DFT results

r2SCAN+rVV10 gives polar orthorhombic (Pca21) ZrO2 ((101)-oriented layer strained biaxially by -1%, whole-crystal polarization flip in which oxygen goes through the planes of metal atoms, by way of Pbcm) an average volume per cation in the transition-state structure of 32.96 Å^3 and a calculated band gap (at the transition state) of 4.5 eV.